DFT results

HSE06 predicts that amorphous InGaZnO4 (cooled at 270 K/ps) (remark: a learned potential made the glass; not checked against measurements) has a mean mn* of 0.267 m_e.
r2SCAN gives amorphous In-Sn oxide (In:Sn = 1:1) (remark: a learned potential made the glass; not checked against measurements) a mean mn* of 0.204 m_e, a high-frequency dielectric constant of 4.38 and a density of 6.70 g/cm³.
TASK gives amorphous In-Hf oxide (In:Hf = 5:1) (remark: a learned potential made the glass; not checked against measurements) a mean mn* of 0.298 m_e.
r2SCAN predicts that amorphous Ga2O3 (remark: a learned potential made the glass; not checked against measurements) has a mean mn* of 0.284 m_e.